Calculated properties

wurtzite AlN (P63mc), Sc on Al's site next to a vacancy of Al, charge -1, spin 1, about Cs symmetry, nucleus: Al with 4 N at 1.87 to 1.90 Å, 1.87 Å from the atom with the most spin, mean of 2 alike by PBEsol on HSE06 geometries (remark: the isotropic part lacks core polarization) => ²⁷Al Fermi contact coupling A_iso -11.3 MHz, b(²⁷Al) = (A∥ − A_iso)/2 0.51 MHz
alpha-aluminum(III) oxide (R-3c, no. 167), C_O–C_O complex, charge -1, spin 1/2, about C1 symmetry, nucleus: Al with 3 O at 1.79 to 1.84 Å and 2 C at 1.93 to 1.95 Å, 1.95 Å from the atom with the most spin by PBEsol on HSE06 geometries (remark: the isotropic part lacks core polarization) => ²⁷Al Fermi contact coupling A_iso 22.5 MHz, b(²⁷Al) = (A∥ − A_iso)/2 14.5 MHz